DFT results

Formula, System, Functional, Remark, D(0 K) [eV]
gas-phase dissociation Zr(MeCp)Me(OMe)⁺ → ZrMe(OMe) + MeCp⁺, -, ωB97M-V//ωB97X-D3(BJ), not checked against measurements; a ground state's spin is unsure, 6.93
the gas-phase dissociation Se(vinyl)⁻ → Se + C2H3⁻, -, ωB97M-V//ωB97X-D3(BJ), not checked against measurements, 4.50
the gas-phase dissociation TaCl3(OH)⁻ → TaCl3 + OH⁻, -, ωB97M-V//ωB97X-D3(BJ), not checked against measurements; spin-contaminated; a ground state's spin is unsure, 4.76
breakup of the free negative ion TeBr⁻ into atomic tellurium and Br⁻, -, ωB97M-V//ωB97X-D3(BJ), not checked against measurements, 1.24
the gas-phase dissociation AlMe2(CH2Ph)⁺ → AlMe(CH2Ph)⁺ (rearranged) + CH3, -, ωB97M-V//ωB97X-D3(BJ), not checked against measurements, 1.71
gas-phase unimolecular decomposition of the RhH(CO)2 cation to Rh(CO)2 + H⁺, -, ωB97M-V//ωB97X-D3(BJ), not checked against measurements, 8.51
gas-phase dissociation MeCN⁺ → CMe + N⁺, parent molecule: acetonitrile, ωB97M-V//ωB97X-D3(BJ), not checked against measurements, 11.87
[HOF]⁻ (loose complex) → H⁻ + OF in the gas phase, -, ωB97M-V//ωB97X-D3(BJ), not checked against measurements, 6.14
gas-phase dissociation Mo(SiMe3)F5⁺ (rearranged) → MoF5 + SiMe3⁺, -, ωB97M-V//ωB97X-D3(BJ), not checked against measurements, 1.39
gas-phase dissociation MgEt(NH2)⁻ → MgEt + NH2⁻, -, ωB97M-V//ωB97X-D3(BJ), not checked against measurements, 2.99
gas-phase fragmentation reaction [Co(CO)(NO)(PF3)]⁺ → [PF3]⁺ + Co(CO)(NO), -, ωB97M-V//ωB97X-D3(BJ), not checked against measurements; spin-contaminated, 5.22
the gas-phase dissociation TaF4Cl⁻ → TaF4 + Cl⁻, -, ωB97M-V//ωB97X-D3(BJ), not checked against measurements, 2.23
[SeO(OH)2]⁻ (loose complex) → O⁻ + Se(OH)2 in the gas phase, -, ωB97M-V//ωB97X-D3(BJ), not checked against measurements, 4.36
dissociation of gas-phase SeO2Cl2⁺ into SeOCl2⁺ and O, -, ωB97M-V//ωB97X-D3(BJ), not checked against measurements, 1.43
gas-phase dissociation CoMe2⁺ → CoMe + CH3⁺, -, ωB97M-V//ωB97X-D3(BJ), not checked against measurements, 4.06
gas-phase elimination of an atomic chlorine anion from SiH2Cl⁻ to leave SiH2, -, ωB97M-V//ωB97X-D3(BJ), not checked against measurements, 1.94
the gas-phase dissociation PMe2(OtBu)⁺ → PMe(OtBu) + CH3⁺, -, ωB97M-V//ωB97X-D3(BJ), not checked against measurements, 5.30
unimolecular decomposition Se(SiH3)Cl⁻ → Cl + Se(SiH3)⁻ in vacuum, -, ωB97M-V//ωB97X-D3(BJ), not checked against measurements, 1.88
gas-phase dissociation Zn(allyl)Cl⁺ → Zn(allyl) + Cl⁺, -, ωB97M-V//ωB97X-D3(BJ), not checked against measurements, 9.00
the gas-phase dissociation Mo(EtCp)(CO)⁺ → Mo(CO)⁺ + EtCp, -, ωB97M-V//ωB97X-D3(BJ), not checked against measurements, 4.10
gas-phase dissociation SiMe(OH)⁻ → SiMe⁻ + OH, -, ωB97M-V//ωB97X-D3(BJ), not checked against measurements; more diffuse functions might bind the anion more; the ion is at best metastable, 4.52
the gas-phase dissociation VOCl2⁻ → VOCl + Cl⁻, -, ωB97M-V//ωB97X-D3(BJ), "not checked against measurements; unsure, as CCSD(T) disagrees", 3.30
the gas-phase dissociation ZnPh2⁻ → ZnPh⁻ + Ph, -, ωB97M-V//ωB97X-D3(BJ), not checked against measurements; the ion is at best metastable, 2.37
gas-phase dissociation GeMeBr3⁻ → GeMeBr2⁻ + Br, -, ωB97M-V//ωB97X-D3(BJ), not checked against measurements, 1.85